In-Ga-Zn oxide (amorphous, 1:4:1 metal atomic ratio), O atom (neighbours Ga at 1.83 Å (which has 4 O), Ga at 1.92 Å (4 O), Ga at 2.15 Å (5 O)), defect-free, quenched sample 2, 1 eV broadening, energy scale calibrated to ZnO's measured peak by r2SCAN with half a core hole (remark: such values missed their lab check; a learned potential made the glass) -> O K-edge XANES onset energy at σ = 0.25 Mb 532.52 eV, centroid energy of the O K-edge absorption spectrum between 528 and 548 eV 538.84 eV, oxygen K-edge absorption peak energy (1st of 3 peaks) 534.3 eV, O K-edge absorption peak energy (2nd of 3 peaks) 536.9 eV, E_peak (O K-edge absorption, peak 3 of 3) 539.7 eV
zinc-blende InP [F-43m], S on P's site next to interstitial H, charge 0, C3v symmetry, local vibrational mode: the 2nd highest of 4 found about its light atoms, a bend or wag of H across its bond to In, 2-fold degenerate by PBEsol at r2SCAN's lattice (remark: the structure may be metastable in r2SCAN) -> harmonic wavenumber for a supercell of 64 lattice sites with single-k-point sampling 692 1/cm
Ag diffusion along the coincidence interface of Cu(111) with β-Si3N4(0001), matched at 9:1 surface cells, rotated by 0°, Si3N4 strained by -0.3% and -0.3% by RPBE (remark: the same calculation in r2SCAN missed its lab check; an idealized interface) -> relative energy of substitutional Ag, referenced to the most stable Ag state there 0.00 eV, relative energy of the substitutional Ag–vacancy pair on Cu sites, referenced to the most stable Ag state there 0.39 eV, energy of the Ag interstitial/interstitialcy relative to the lowest-energy Ag configuration there 0.31 eV
Si, indium-platinum pair (InSi–PtSi), charge 0, spin 1/2, about Cs symmetry, nucleus: Pt with 3 Si at 2.32 to 2.34 Å and 1 In at 2.63 Å, part of the defect, 2.34 Å from the atom with the most spin by DD-PBE0 on HSE06 geometries (remark: transition-metal guests' couplings missed their lab check; the orbital term is left out, and may be large) -> axial hyperfine parameter b for platinum-195 (defined by A∥ = a + 2b) 231 MHz
clean (110)-oriented molybdenum surface, one impact of a neutral 25 eV Ne atom, incident along the normal, on a line that passes 0.87 Å from Mo at the top and 0.84 Å from Mo 2.1 Å below the top, slab at 0 K, depths below the host's highest atom, negative above it by r2SCAN molecular dynamics (remark: one trajectory, not a mean) -> potential energy gained by the system at time 0.8 fs -0.02 eV, potential energy gained by the system at time 5 fs 0.03 eV, potential energy gained by the system at time 9.3 fs 0.36 eV, potential energy gained by the system at time 13.5 fs 2.48 eV, potential energy gained by the system at time 19.6 fs 15.87 eV, potential energy gained by the system at time 27 fs 6.77 eV
gallium zinc oxide (amorphous, 5 Ga per 1 Zn), Ga atom (neighbours O at 1.81, 1.82, 1.84 and 1.92 Å; nearest metal Ga at 2.95 Å; 2.69 Å from the defect) at an O vacancy with two H 3.8 and 4.0 Å away (charge +1; as unbonded H and H on metal; the missing O was bonded to 3 Ga; the metals nearest to the vacant site are Ga at 1.7 Å, Ga at 2.1 Å, Ga at 2.5 Å, Ga at 3.0 Å and Ga at 3.4 Å) by r²SCAN (remark: a learned potential made the glass; this form is never the stable one in HSE06) -> spin-up minus spin-down s-electron count in the atomic PAW sphere -0.002 electrons, p-orbital spin population in the atom's PAW sphere -0.003 electrons, net spin of d character in the atom's projector augmented-wave sphere -0.001 electrons
indium gallium oxide (amorphous, 1 In per 5 Ga), Ga atom (bonded to 4 O at 1.81 to 1.90 Å), defect-free, quenched sample 4 by LAK on r2SCAN geometries (remark: such values missed their lab check; a learned potential made the glass) -> ⁷¹Ga NMR quadrupolar coupling parameter C_Q 16.7 MHz
missing oxygen atom in amorphous In-Sn oxide with an In-to-Sn atomic ratio of 5:1 by HISS (remark: a learned potential made the glass; not checked against measurements; some of its traps are shallow in r2SCAN, and may ionise in a larger cell; leaves out sites that trap nothing; at some sites another trap is over 1 eV lower) -> spread (1σ) of the +2/0 defect transition level over sites 0.50 eV, standard deviation over sites of the transition level ε(+2/0), including any exothermic hop at each charge 0.42 eV, SD over sites of the +2/0 charge transition level, without a site change between charge states 0.56 eV
(112) symmetric tilt grain boundary about the [1-10] axis in θ-CuAl2, with Mo replacing Al, 1.21 solute atoms per nm² by LAK + Landauer transport (remark: the same calculation in r2SCAN missed its lab check on pure metals' clean boundaries; may include another fault beside the boundary; a lower structure may exist; may not be converged) -> change in specific resistance relative to the clean grain boundary 0.318 fΩ m², specific resistance 0.930 fΩ m², average electron reflection coefficient 47.5 %, Landauer conductance per unit area 0.5111 ×10¹⁵ S/m²
α-Al2O3, gallium-copper pair (Ga_{Al}–Cu_{i}), charge +3, spin 1, about C1 symmetry, nucleus: O with 1 Cu at 1.92 Å and 4 Al at 1.92 to 2.12 Å, 1.92 Å from the atom with the most spin by DD-PBE0 on HSE06 geometries -> isotropic hyperfine parameter a for ¹⁷O -19.9 MHz, anisotropic part b of the ¹⁷O hyperfine interaction (A∥ = a_iso + 2b) -14.8 MHz, ¹⁷O quadrupole coupling constant -3.49 MHz, N↑ − N↓ in the atom's Voronoi cell 0.153 electrons
clean zb ZnS(110) slab, etch step *SH + *SH → *S + H2S(g) (H2S forming from SH and a neighbouring SH; once the site has reacted with 2 HCl), 1.22 nm² cell by HSE06-D3(BJ)//r2SCAN+rVV10 (remark: not checked against measurements; a higher saddle may lie on the way; a spin crossing wasn't calculated; the initial surface may have a lower form; the path doesn't form the gaseous product; the saddle covers only a later part of the step) -> barrier height 1.51 eV
gaseous SbCl3(NMe3), name: trichloro(trimethylamine)antimony by ωB97M-V//ωB97X-D3(BJ) -> cation relaxation energy, E(relaxed) − E(at neutral geometry), for a cation in loosely bound fragments -1.25 eV
In-Ga-Zn oxide (amorphous, 3:2:1 metal atomic ratio), In atom (bonded to 6 O at 2.09 to 2.57 Å), defect-free, quenched sample 8 by LAK on r2SCAN geometries (remark: such values missed their lab check, which had only other elements; a learned potential made the glass) -> ¹¹⁵In NMR quadrupolar coupling parameter C_Q -195 MHz
gaseous La(SiMe3)Cl2, name: dichloro(trimethylsilyl)lanthanum by ωB97M-V//ωB97X-D3(BJ) (remark: not checked against measurements) -> first vertical ionization energy 7.71 eV, IP_ad 6.94 eV, vertical EA 0.68 eV, AEA (anion rearranges) 1.14 eV, vertical detachment energy (VDE) of the structurally rearranged anion 1.43 eV
rearranged form of bare β-Ga2O3(010), then modified (O replaced by 2 Cl: 0.7 per nm²), recoil ejection of GaCl from the surface, kick along the outward normal to the group GaCl as a whole with ligands that it shared with its neighbours, which has 3 Ga-O and 1 Cl-Ga bonds to the surface and whose Ga lies 0.93 Å below the highest atom, 1.37 nm² cell at 0 K by r²SCAN -> mean length of its Ga-O bonds to the surface before the kick 1.85 Å, bond length d_Cl–Ga to the substrate before the impulse 2.49 Å, d_Ga–Cl (intragroup, before kick) 2.26 Å, total QTAIM charge of the group prior to recoil 1.22 e, initial Bader charge of the Ga recoil atom 1.78 e, mean Bader charge on the bonded Ga neighbors before the kick 1.90 e
Si0.5Ge0.5(100)-2×1 with 1 ML of Cl (one on every dimer atom), reacted Hf(NMe2)4 (turned into C8H24ClHfN4 (with Cl from the slab, on Si)), coverage 0.82 per nm² by r2SCAN on r2SCAN+rVV10 geometries (remark: one random arrangement of the alloy; other products may be lower) -> ΔVL on adsorption with respect to the adsorbate-free substrate -0.75 eV
MgZn7Se8 [F-43m], interstitial Cu, an ordered alloy, in the growth that favours it most, with chemical potentials relative to the elements of 0 eV for Cu by r2SCAN with HSE06 band edges + a hydrogenic model with r2SCAN's band mass (remark: a lower state may be missing; not checked against measurements) -> formation energy (charge 0, Fermi level at VBM) 2.44 eV
In-Ga-Zn oxide (amorphous, 10:1:1 metal atomic ratio), O atom (bonded to 3 In and 1 Ga; 3.32 Å from the defect) at an O vacancy holding one H (charge -1; as H on metal; the missing O was bonded to 4 In; nearest metals In at 1.7 Å, In at 1.9 Å, In at 2.6 Å, In at 2.6 Å and In at 4.0 Å) by r²SCAN (remark: not checked against measurements; a learned potential made the glass; it may ionize in a larger cell; metals trap two of the electrons, and in HSE06 such forms are almost never as stable as charge +1; without the cell's charged background, about 0.2 eV higher per unit of positive charge; with the core hole its sign may differ) -> initial-state chemical shift of the O 1s binding energy from its mean in the defect-free film -0.04 eV, O 1s binding energy shift in the initial-state approximation, relative to the same atom without the defect 0.01 eV
a-Nb2O5, reaction Nb-O + H2S → Nb-SH + H-O of one molecule with one Nb-O bond, mean over 2 typical bonds by PBE0-D3(BJ) on r2SCAN+rVV10 geometries (remark: barely checked against measurements; a learned potential made the glass; probably about 0.2 eV too low, to judge by coupled cluster on molecules; the search is unsure in glasses with a metal; many such bonds gave no path; the molecule may have easier ways to react; at some sites the attacked bond doesn't fully break) -> ETS (vs. free gas + empty glass) 0.85 eV
amorphous In-Zn oxide (In:Zn = 2:1), Zn atom (bonded to 4 O; 2.41 Å from the defect) at interstitial H (charge -1; as a hydroxyl; nearest metals Zn at 2.4 Å, In at 2.5 Å, Zn at 2.6 Å, In at 2.8 Å and In at 3.1 Å) by HSE06 on r2SCAN geometries (remark: such values missed their lab check; a learned potential made the glass; metals trap two of the electrons, and in HSE06 such forms are almost never as stable as charge +1; includes a lasting rearrangement of the glass) -> ⁶⁷Zn NQCC (C_Q) 10.7 MHz
Ca-doped layered hexagonal Zn0.67Mg0.33O (16.7% of cation sites, layers held flat), stress-free, one quasi-random Zn24Mg16Ca8O48 cell by r²SCAN (remark: not checked against measurements) -> unit-cell parameter a 3.536 Å, lattice parameter c 4.413 Å
O vacancy near the interface of SiO2 on a Si0.5Ge0.5(001) layer strained to the Si lattice, 5.7 Å into the amorphous SiO2 from interface 1, total charge 0, reaction: Si-Si + HF → Si-F + H-Si by r²SCAN (remark: one path at one site in one model; not checked against measurements) -> energy of the transition state relative to the final state 3.76 eV
bare θ-TaN(0001), ending in Ta, surface Ta atom (bonded to 3 N, and to 2 O of the adsorbate; level with the adsorbate-free surface's top heavy atom; one of 3 alike) beside reacted RuO4 (split into Ru (on Ta) and 4 × O (on Ta)), coverage 1.12 per nm² by r2SCAN on r2SCAN+rVV10 geometries (remark: the surface is metastable, as it has a lower form; other products may be lower) -> Bader atomic charge q(Ta) in the electronic ground state 1.55 e, Bader charge on core-ionised Ta, counting the hole's positive charge 0.99 e, range of initial-state Ta 4f7/2 core-level shifts among like atoms (max − min) 0.12 eV
Sn [I41/amd], white-tin-type structure, in tension along [100], other stresses relaxed by r²SCAN (remark: past the peak, where the crystal may have given way) -> lateral strain ε_lat parallel to [010] at 5% axial extension -4.9 %
reactant complex of the gas-phase insertion WH2Cp2 + SiHCl → WH(SiH2Cl)Cp2, singlet by ωB97X-D3(BJ) -> S_rel (298 K, 1 bar, separated reactants as zero) -165.3 J/(mol K), Hirshfeld group charge Q of the atoms originating from the first reactant 0.38 e
amorphous Si2N2O with 1.7 NH2, 3.4 OH and 3.4 NH per nm², etch step (*N)(*O)2Si(OH) + H2O(g) → (*N)(*O)Si(OH)2 + *OH (H2O breaking the Si-O back bond, with a neighbouring group of the surface as the proton's relay), at the Si that starts bonded to O at 1.62, O at 1.63, O at 1.63 and N at 1.71 Å, whose 1.63 Å bond breaks, 1.18 nm² cell by r2SCAN+rVV10 (remark: its edge-sharing tetrahedra may be unusually reactive; one patch of a glass that a learned potential made; one site of one small amorphous model; the surface is metastable, as it has a lower form) -> equilibrium length of the product's new Si-O bond 1.65 Å, length of the shorter of the two O-H bonds formed, in the product 0.97 Å, length of the new O-H bond in the product, longer of two 0.97 Å
the reaction 12 HfCpCl3(g) + 4 NH3(g) → Hf3N4(s) + 9 HfCl4(g) + 12 CpH(g) by RPBE//rev-vdW-DF2 (remark: this method missed its lab check, putting depositions too far uphill) -> electronic contribution to the reaction energy 7.09 eV, Gibbs free energy change at 200 °C for gaseous reactants and products each at 1 bar 2.90 eV, Gibbs free energy change at 300 °C for gaseous reactants and products each at 1 bar 2.22 eV, Gibbs free energy change at 400 °C for gaseous reactants and products each at 1 bar 1.57 eV
TiTaN2 [#141], diffusion of nitrogen-site manganese via nitrogen vacancies, an ordered alloy by PBEsol on r2SCAN geometries (remark: not checked against measurements; a lower path may be missing; activation energies built on it missed their lab check) -> activation energy for migration in three dimensions 2.12 eV, highest saddle-point energy for solute jumps, relative to the most stable solute–vacancy pair 1.03 eV
amorphous In2O3, In atom (bonded to 5 O; 3.18 Å from the defect) at interstitial H (charge -1; as a hydroxyl; nearest metals In at 2.6 Å, In at 2.7 Å, In at 2.9 Å, In at 3.2 Å and In at 3.2 Å) by HSE06 on r2SCAN geometries (remark: such values missed their lab check, which had only other elements; a learned potential made the glass; metals trap two of the electrons, and in HSE06 such forms are almost never as stable as charge +1; includes a lasting rearrangement of the glass) -> ¹¹⁵In NMR quadrupolar coupling parameter C_Q 116 MHz
Ge, arsenic-hydrogen pair (As_{Ge}–H_{i}), at the measured lattice, charge 0, C3v symmetry by RPBE (remark: the cell may be too small) -> d(H–Ge) at the defect (64-atom host supercell, 1 k-point) 1.625 Å
the reaction RhH(CO)4* → Rh(CO)4* + H* on Rh(111) precovered with 6.0 NH per nm², 1.01 nm² cell by r2SCAN+rVV10//rev-vdW-DF2 (remark: the same calculation in rev-vdW-DF2 missed its lab check on clean surfaces' barriers; the layer rearranges into a higher form than its reference, and a lower one may exist; the slab's lower magnetic state isn't used; the clean surface's value is doubtful; the top lies below the separated reactants or products) -> transition-state energy relative to that on the clean surface, both referenced to the gas phase 0.73 eV
indium gallium oxide (amorphous, 1 In per 1 Ga), mean spectrum of 8 random O atoms, defect-free, quenched sample 7, 1 eV broadening, energy scale calibrated to ZnO's measured peak by LAK with a full core hole on r2SCAN geometries (remark: such values missed their lab check; a learned potential made the glass) -> O K-edge XANES onset energy at σ = 0.25 Mb 532.03 eV, centroid energy of the O K-edge absorption spectrum between 528 and 548 eV 538.57 eV, oxygen K-edge absorption peak energy (1st of 2 peaks) 533.7 eV, O K-edge absorption peak energy (2nd of 2 peaks) 538.5 eV